Ba2ZrPbO6 [P4/mmm] | HSE06@PBE | theoretical smallest valence-to-conduction band gap at the same k-point 1.841 eV